[ωB97M-V//PBE0-D3(BJ)] gaseous RhCl(PF3)2, 10 Pa in N2 carrier gas at 100 Pa (remark: not checked against measurements): log₁₀ of the equilibrium monomer fraction on a formula-unit basis at 100 °C = -10.0